| Formula | System | Functional | Remark | d(C_mol···H_inh), shortest [Å] | Precursor Ru height above the top non-hydrogen atom of the undisturbed layer [Å] | net charge of the adsorbed molecule by Bader charge analysis [e] |
|---|---|---|---|---|---|---|
| amorphous HfO₂ with 6.7×10¹⁴ OH/cm² | tricarbonyl(trimethylenemethane)ruthenium adsorbed on a full inhibitor layer of ethanol (bound by EtOH + OH* → C2H5O* + H2O; 5.9 per nm²), simulation cell cross-section 1.19 nm² | r2SCAN+rVV10 | one patch of a glass that a learned potential made | 2.65 | 0.8 | 0.00 |